[ωB97X-D3(BJ)] vapor-phase oxidative addition (OA) step Rh(CH2CHCH2)(CO) + HF → RhH(CH2CHCH2)F(CO): F-H distance (broken bond, in the product) = 2.70 Å, F-H Mayer bond order (broken bond, in the product) = 0.00, Rh-F distance (new bond in the product) = 1.98 Å, Rh-F Mayer bond order (new bond in the product) = 0.62, Rh-H distance (new bond in the product) = 1.49 Å, Rh-H Mayer bond order (new bond in the product) = 0.95